Computed values

1. heavily doped Si (Fd-3m) with V substituting for 1.56% of the host atoms (7.7×10²⁰ cm⁻³), periodically doped with neutral impurities, r2SCAN cell parameters from before doping, excluding SOC: HSE06 on r²SCAN geometries (remark: not checked against measurements; its carriers are neither clearly free nor bound; the valence band edge is ill-defined) Ē(V d, majority spin, VB) − E_VBM -0.90 eV, bottom of the majority-spin V d level in the valence band (above the valence band edge) -1.04 eV, upper edge of the majority-spin V d band in the valence band, relative to the VBM -0.78 eV, majority-spin V d-level occupancy in the VB 100 %, share on V of the majority-spin V d level in the valence band 34 %